Formula	System	Theory	Remark	Shortest bond length Ru-Al [Å]	Longest bond length Ru-Al [Å]	Shortest bond length Ru-Ru [Å]	Longest bond length Ru-Ru [Å]	Bond length Ru-Zn (to the adsorbate) [Å]
clean RuAl(110)	surface Ru atom (bonded to 6 Al and 4 Ru, and to Zn of the adsorbate; level with the adsorbate-free surface's top heavy atom; one of 2 alike) beside reacted ZnMe2 (split into CH3Zn (on Ru) and CH3 (on Al and Ru)), coverage 1.00 × 10¹⁴ cm⁻²	r²SCAN+rVV10	other products may be lower	2.56	2.60	2.90	3.10	2.54